crystal  symmetry  case  method  density of states within about 0.4 eV of the Fermi energy [states/eV per atom]
CaGeN  P4/nmm  neutral Ge-on-Ca antisite, 24-atom cell  HSE06  0.134
Sr2IrPt3Ga4  P-4m2  -  BLYP  0.426
monoclinic TiO  No. 6  S(O) (site 1 of 9), 1 in 18  LDA  0.387
rhombohedral Ti5C4O  No. 166  -  HSE06  0.295
β-Ti3Au  Pm-3n  Ni substituting for Au, 25% Ni  HSE12s  0.761
SrNiZnGe2  F222  -  HSE06  0.331
tetragonal LaCoBN  No. 129  Al(B), 1 in 8  r2SCAN+SOC  0.292
Sc5Rh4Sn  P4/mmm  neutral Rh-on-Sc antisite (site 3 of 3), 40-atom cell  r²SCAN  0.430
cubic ScMoCr4  No. 216  Co(Cr), 25% Co  PBEsol  1.204
monoclinic HfZr7N8  No. 12  -  optB88-vdW  0.333
cubic LaYAl2  No. 225  neutral V(Y), 32-atom cell  AM05  0.535
tetragonal Sr4Bi2Sb  No. 122  Ga(Sb), 1 in 4  PBEsol  0.337